With vdW-DF2, we obtain for Hf1 S8 Ta1 Ti1 V1 (P2/m) a magnetic moment of 0.2 μB per atom. With PET-OMAD-S (machine-learned potential), we obtain for Ir1 Mo1 (Pnma) (-3% uniaxial strain along [001], other dimensions held) a total energy per atom referenced to zero strain of 22.10 meV per atom and a uniaxial stress (+ tensile, − compressive) of -17.08 GPa. With GGA-PBEsol, we obtain for O1 Ti3 Zr1 (Pm3̄m) a lowest zone-center optical phonon frequency (negative if imaginary) of 194.6 cm^-1. Calculations on As4 O7 S1 (P1̄) (on the lattice of P4SO7) with HSE06+D3 yield an average nearest-neighbor distance of 1.747 angstrom and an average distance from the As site to the atoms in its nearest-neighbour shell of 1.764 angstrom. With GGA-PBEsol, we obtain for As1 La1 Pt2 Sb1 (P4/nmm) a V/N of 21 Å³/atom. With r²SCAN, we obtain for Al1 Fe7 (I4/mmm) (remark: doubtful; without LO-TO splitting) a highest-frequency Γ mode without LO–TO splitting of 365 cm^-1. With HSE06, we obtain for Ag2 Cd1 Pb1 S3 Te1 (Cm) a V/N of 28 Å³/atom. Calculations on As1 Ba4 Br2 Sb1 (I4̄m2) with HSE06 yield a calculated direct gap E_g,dir of 1.278 eV. With r2SCAN+rVV10, we obtain for Nb3 Re1 Sn4 W4 (Amm2) a DOS within ~0.4 eV of E_F of 0.512 states/eV per atom. With GGA-PBEsol, we obtain for CmS2 (P21/m) (+0.8% uniaxial strain along [001]) a magnetic moment of 0.0 μB per atom. Calculations on C2 Cs1 Ni1 Rb1 (P6̄m2) with r²SCAN (remark: doubtful) yield a harmonic mean of the directional hole effective masses of 0.726 mₑ. With r²SCAN, we obtain for O4 Ti1 W1 (I4₁md) (+2.4% biaxial strain in the (001) plane) an a-axis length of 6.886 angstrom, a c-axis length of 5.661 angstrom, a theoretical density of 7.318 g/cm^3, an average nearest-neighbor distance of 1.983 angstrom, a min. Ti–1NN distance of 1.980 angstrom and a maximum distance from Ti to its first-shell neighbors of 2.101 angstrom. Calculations on As1 B4 P3 (Amm2) with SevenNet-l3i5 (machine-learned potential) yield a V/N of 12 Å³/atom. With r²SCAN, we obtain for Cd3 Pu1 (Pm3̄m) (remark: not the ground state) an enthalpy of formation of -0.1 eV per atom. With GGA-PBEsol, we obtain for Gd1 H1 S1 (P4/nmm) (at 2 GPa) a largest atomic spin magnetic moment of 6.784 μB. Calculations on Cu1 F3 (C2/m) (+4.5% shear strain between [010] and [001]) with LDA (remark: doubtful: a missing or small moment may come from starting with too little spin, or none) yield a largest atomic spin magnetic moment of 0.000 μB. With HSE06, we obtain for Au2 V1 (Cmcm) (-3% uniaxial strain along [100]) (remark: doubtful) a calculated band gap of 0.0 eV. With AM05, we obtain for MnNi2 (Immm) (remark: not the ground state) a magnetic moment of 0.5 μB per atom. Calculations on cubic CaSiO₃ perovskite (at 9 GPa) with r²SCAN yield a calculated band gap of 5.4 eV. Calculations on Cd3 Hg3 S2 Se4 (P3m1) with SevenNet-0 (machine-learned potential) yield a lowest zone-center optical phonon frequency (negative if imaginary) of 15.92 cm^-1. With SevenNet-0 (machine-learned potential), we obtain for FeCo2Ga3 (P4/mmm) a V/N of 12 Å³/atom. Calculations on ordered TiIn₀.₅Ga₀.₅ (P4/mmm) with GGA-PBEsol yield a DOS within ~0.2 eV of E_F of 0.745 states/eV per atom, an avg. Fermi velocity v_F of 3.296 10⁵ m/s, a VRH shear modulus G of 66.70 GPa, a polycrystalline Young's modulus (Hill) of 168.2 GPa, an elastic stiffness coefficient c11 of 205.2 GPa and an elastic stiffness coefficient c12 of 69.05 GPa. With SCAN, we obtain for TiWN (P4/nmm) (remark: doubtful: it includes the strain energy of another functional's geometry) an enthalpy of formation of -1.2 eV per atom. With r²SCAN, we obtain for Ba2 Ir1 O6 Sc1 (Fm3̄m) a V/N of 14 Å³/atom.